Computed values

Q: What does PBE0-D3(BJ) on r2SCAN+rVV10 geometries give for the reaction Si-C + H2 → Si-H + H-C of one molecule with one Si-C bond in hydrogenated amorphous silicon carbonitride (SiCN:H) with 21% H (modelled as Si46N32C26H28) (at one 1.9 Å bond picked as typical, with the attacked Si bonded to 3 N and 1 C, and the leaving C to 1 H and 3 Si at angles of 87°, 123° and 136° to the bond) (remark: not checked against measurements; the glass is a bond-switching model; this glass's gap and easiest reactions may be those of defects)?
A: The ΔE(free molecule + empty glass → pre-reaction complex) is 0.06 eV.

Task: estimate the PBE0-D3(BJ)//ωB97X-D3(BJ) result for an intermediate of the gas-phase ligand exchange TaCp(CO)4 + AlH3 → TaH(CO)4 + AlH2Cp (singlet, with both the old and the new bonds) (remark: not checked against measurements).
Answer: H_rel (298 K, separated reactants as zero) 24.7 kJ/mol